Compound & Symmetry & Functional & Remark & Total magnetic moment per atom [μ_B/atom] \\
\hline
Ba3Sn3Bi4 & C2/m & DFT (r2SCAN) & - & 0.00 \\
ordered Hg0.6Cd0.4Te & P6_3mc & r2SCAN+rVV10 & - & 0.00 \\
Li2V3O5 & C2/m & r2SCAN+U & - & 0.00 \\
Rh2S3 & R-3c & DFT (r2SCAN) & - & 0.00 \\
Zn3GaN3 & Cmc21 & DFT (r2SCAN) & - & 0.00 \\
Ag2AlSn3Ge3 & Imma & DFT (r2SCAN) & - & 0.00 \\
Cu2ZnNiO5 & R-3m & r2SCAN+U & the magnetic order is undecided & 0.22 \\
Cu4(SO4)Se & P21/m & r2SCAN+rVV10 & - & 0.00 \\
Mn2O3 & R-3 & r2SCAN+U & - & 1.48 \\
NiCoTe3 & C2/m & r2SCAN+rVV10 & - & 0.00 \\
Be3Bi2P4 & P2 & r2SCAN+rVV10 & - & 0.00 \\
Y2IrO5 & P2_12_12_1 & DFT (r2SCAN) & - & 0.12 \\
Y10O10Te3SCl2 & R3m & r2SCAN+rVV10 & - & 0.00 \\
Ho4Ga2AlSi2 & P6_3/mmc & DFT (r2SCAN) & 4f moments left out & 0.00 \\
TlCd5O(OH)6F5 & P1 & r2SCAN+rVV10 & - & 0.00 \\
IrI2Br2 & C2/m & r2SCAN+rVV10 & - & 0.00 \\